DFT results

Q: What does PBEsol give for tetragonal InAl2BN4 in P-42m, no. 111?
A: The mean atomic volume is 10.2 Å³ per atom.